Computed values

formula; space group; method; calculated lowest direct bandgap [eV]
YSc5GaN7; Cm; DFT (PBEsol); 0.915